tetragonal Bi14 Mo1 O24 [I4/m] | HSE06 | calculated band gap 0.61 eV
monoclinic Mn1 Se4 Tl2 U1 [P2/m] | HSE06 | calculated band gap 1.11 eV